r2SCAN+rVV10 predicts that Pbam Ru5Si3(100) on P42/nmc ZrO2(001) has a shortest distance across of 1.71 Å and an interface dipole of -0.06 eV.
r2SCAN+rVV10 predicts that Co2Si(101)/BAs(110) has a shortest distance across of 1.82 Å and an interface dipole of 0.03 eV.
r2SCAN+rVV10 predicts that HfGe2(010)/cubic PbTiO3(110) has a shortest distance across of 1.93 Å and an interface dipole of 0.35 eV.
r2SCAN+rVV10 gives Fm-3m Ir(111) on Fm-3m HfO2(111) a shortest distance across of 2.12 Å and an interface dipole of 0.57 eV.
r2SCAN+rVV10 gives Pd(110)/RuSi(110) a shortest distance across of 2.35 Å and an interface dipole of -0.26 eV.
r2SCAN+rVV10 gives TiAl3(112)/ZnSiO3(110) a shortest distance across of 1.89 Å and an interface dipole of -1.24 eV.
r2SCAN+rVV10 gives I41/amd Sn(100) on P-43m Cu3TaSe4(110) a shortest distance across of 2.66 Å and an interface dipole of -0.25 eV.
r2SCAN+rVV10 predicts that Hf5Al3N(10-10)/ZrOS(110) has a shortest distance across of 2.10 Å and an interface dipole of 0.78 eV.